DFT results

Formula; Method; Remark; Result
amorphous Zr54Al23Sc23 oxide; r2SCAN+rVV10; a learned potential made the glass; "site-averaged Al Born charge 3.02 e; site-averaged O Born charge -2.41 e; site-averaged Sc Born charge 3.81 e; site-averaged Zr Born charge 5.01 e"
amorphous Sb36Se33Te31; r2SCAN+rVV10; a learned potential made the glass; "density ρ 5.542 g/cm³; E 20.852 GPa; mean bond length 2.755 Å; formation energy per atom -0.097 eV per atom"
melt-quenched amorphous Ge–As–Se (26 at.% Ge, 36 at.% As and 38 at.% Se); r2SCAN with HSE06's shift; "a learned potential made the glass; this method failed a lab check: Tauc gap, between like materials"; computed optical band gap (Tauc) 1.184 eV
melt-quenched amorphous HfBaOx (Hf:Ba = 57:43); r2SCAN+rVV10; a learned potential made the glass; "density ρ 7.235 g/cm³; E 74.064 GPa; mean cation coordination number 6.246; mean bond length 2.396 Å; formation energy per atom -3.533 eV per atom"